Simulation summary

At the DFT (r2SCAN) level, the palladium phosphide Pd₈P [#139] shows a net spin moment of 0.00 μ_B/atom.